mBJ run on HfZr2TiO8 (I-42m), +3% uniaxial strain along [100] finished: electron effective mass m* = 3.66 m0